the RPA on the spins' coupling (on r2SCAN+U's orbitals) gives MgCrP4O12 in C2/c (remark: too small to rank the orders) a RPA ferromagnetic stabilization energy of 0.0 meV per magnetic atom.
the RPA on the spins' coupling (on r2SCAN+U's orbitals) predicts that Mg2CrRuO6 in R3 has a RPA ferromagnetic stabilization energy of -77 meV per magnetic atom and a superexchange interaction via one bridging anion in the random-phase approximation of -12.9 meV.
the RPA on the spins' coupling (on r2SCAN+U's orbitals) gives In2VTe4 in P-3m1 (remark: too small to rank the orders) a RPA ferromagnetic stabilization energy of 0.0 meV per magnetic atom.
the RPA on the spins' coupling (on r2SCAN+U's orbitals) predicts that BiTiOsO6 in R3 has a RPA ferromagnetic stabilization energy of -94 meV per magnetic atom.
the RPA on the spins' coupling (on r2SCAN+U's orbitals) predicts that MgRu2O6 in P42/mnm (u: 5.0) has a RPA ferromagnetic stabilization energy of -329 meV per magnetic atom.
the RPA on the spins' coupling (on r2SCAN+U's orbitals) predicts that LiAlMo4O8 in F-43m has a RPA ferromagnetic stabilization energy of -467 meV per magnetic atom.
the RPA on the spins' coupling (on r2SCAN+U's orbitals) predicts that Li4Mn(PO4)P in P-421m has a RPA ferromagnetic stabilization energy of -298 meV per magnetic atom.
the RPA on the spins' coupling (on r2SCAN+U's orbitals) gives MoPO4 in P-1 a RPA ferromagnetic stabilization energy of -188 meV per magnetic atom.
the RPA on the spins' coupling (on r2SCAN+U's orbitals) predicts that Mg2Nb2VO8 in C2/c has a RPA ferromagnetic stabilization energy of -46 meV per magnetic atom.
the RPA on the spins' coupling (on r2SCAN+U's orbitals) gives brannerite-type MnV2O6 in C2/m (remark: too small to rank the orders) a RPA ferromagnetic stabilization energy of 0.0 meV per magnetic atom.
the RPA on the spins' coupling (on r2SCAN+U's orbitals) predicts that MnO in R-3m has a RPA ferromagnetic stabilization energy of -89 meV per magnetic atom.
the RPA on the spins' coupling (on r2SCAN+U's orbitals) gives II-Ni4Nb2O9 a RPA ferromagnetic stabilization energy of -16 meV per magnetic atom.